## Si₅Ge₃ (P4̄3m, cubic), (111) in-plane biaxial strain of +1.2%
GFN1-xTB (tight binding) results
remark: doubtful: the gap is so narrow that the bands may be inverted
conduction-band effective mass: 0.32 mₑ